| Formula | System | Functional | Shortest bond length Al-Cl [Å] | Longest bond length Al-Cl [Å] | Bond length Al-O (to the surface) [Å] | Height above the adsorbate-free surface's top heavy atom [Å] |
|---|---|---|---|---|---|---|
| (2×2)-O_hcp/Ru(0001) at θ_O = 0.25 | Al atom (bonded to 3 Cl, and to O of the surface) of intact adsorbed AlCl3, θ = 0.99 nm⁻² | r2SCAN+rVV10 | 2.09 | 2.25 | 1.79 | 1.8 |
| α-quartz SiO2(0001) with 9.7 geminal silanols per nm² | Al atom (bonded to 3 Cl, and to O of the surface) of intact adsorbed AlCl3, coverage 0.70 per nm² | r2SCAN+rVV10 | 2.10 | 2.13 | 1.86 | 1.9 |